Computed values

electron-induced heterolytic cleavage SeH(NH2) → Se(NH2)⁺ + H⁻ in the gas phase; B2GP-PLYP-D3(BJ)//ωB97X-D3(BJ) (remark: not checked against measurements); thermochemical onset at 0 K 10.75 eV
quartz (SiO2) (P3_221), F–As defect pair (FO–AsSi), spin-1/2 center with charge -1 and roughly C1 symmetry; DD-PBE0 on HSE06 geometries (remark: this charge is never the stable one); total net spin on arsenic atoms 0.70 electrons; total net spin on fluorine atoms 0.03 electrons; total net spin on oxygen atoms 0.26 electrons; total net spin on silicon atoms 0.01 electrons